Calculated properties

At the r²SCAN+rVV10 with HSE06 band edges level, Co₂MnSi (211) deposited on As₂Te₃ (100) (remark: this method failed a lab check: a barrier's change between two metals on one substrate) shows an E_c − E_F at the interface of 0.392 eV and an E_F − E_v at the interface of 0.273 eV.

According to r²SCAN+rVV10, β-gallia-type Ga₂O₃ (100) covered by Ni (001) has an interfacial separation of 2.07 Å.

According to r²SCAN+rVV10, MgCl₂ in bilayer form has an interfacial work of separation of 0.170 J/m^2, a tangential stiffness of 9.55 GPa/nm and an interlayer gap d_gap (nucleus to nucleus) of 3.12 Å.

According to HSE06 + SOC, the Ga0.8125Al0.1875N/In0.0625Al0.0625Ga0.875N heterojunction grown on Ga0.8125Al0.1875N(101̄0) (remark: this method failed a lab check: barrier for holes) has a valence band lineup (Ga0.8125Al0.1875N measured from In0.0625Al0.0625Ga0.875N) of -0.201 eV.

At the r²SCAN+rVV10 level, HfN (100) grown on bcc W (100), fit 2 shows a separation work of 3.19 J/m^2, a d_min (film–substrate) of 2.49 Å and a contact potential of -2.07 eV.

According to r²SCAN+rVV10 with HSE06 band edges, the RbAlF₄ (100)/CuGaS₂ (101) heterointerface has a valence band lineup (RbAlF₄ measured from CuGaS₂) of -4.90 eV and a conduction band lineup (RbAlF₄ measured from CuGaS₂) of 2.58 eV.

At the r²SCAN+rVV10 level, PdCoO₂ (011̄2) grown on RbH (100) shows a d_min (film–substrate) of 1.52 Å and a potential step due to the interface dipole of 2.56 eV.

According to r²SCAN+rVV10, P4/nmm LaOF(001) on Fm-3m BaSe(100) has a separation work of 0.697 J/m^2, a d_min (film–substrate) of 2.52 Å and a potential step due to the interface dipole of 0.577 eV.

According to r²SCAN+rVV10, P-6m2 WC(10-10) on I41md NbAs(103) has a separation work of 2.35 J/m^2, a d_min (film–substrate) of 1.91 Å and a contact potential of 0.605 eV.

At the r²SCAN+rVV10 level, NiSi₂ (111) grown on CaCl₂ (010) (remark: this method failed a lab check: work of separation) shows a separation work of 0.255 J/m^2.

According to r²SCAN+rVV10 with HSE06 band edges, P-4m2 Ga2AsP(112) [zincblende (110)] on F-43m GaN(110) has a valence band lineup (Ga₂AsP measured from GaN) of 1.48 eV and a conduction band lineup (Ga₂AsP measured from GaN) of 0.233 eV.

According to HSE06 with r²SCAN's spin-orbit shift, WSTe on WS2 has a theoretical E_g(WS₂) of 2.04 eV and a theoretical E_g(WSTe) of 1.65 eV.

At the r²SCAN+rVV10 level, Na (110) grown on CuTe (001) shows a separation work of 0.982 J/m^2, a d_min (film–substrate) of 3.08 Å and a contact potential of -1.80 eV.

At the r²SCAN+rVV10 level, BaMg₂P₂ (0001) grown on CaCN₂ (011̄2) shows a separation work of 0.873 J/m^2, a d_min (film–substrate) of 2.13 Å and a potential step due to the interface dipole of 0.839 eV.

According to r²SCAN+rVV10, Pnma IrGe(001) on Fm-3m MgO(100) (remark: this method failed a lab check: work of separation) has a separation work of 0.903 J/m^2.

According to r²SCAN+rVV10 with HSE06 band edges, the SrS (100)/BaZrO₃ (100) heterointerface, fit 2 has a valence band lineup (SrS measured from BaZrO₃) of 1.33 eV and a conduction band lineup (SrS measured from BaZrO₃) of 0.0682 eV.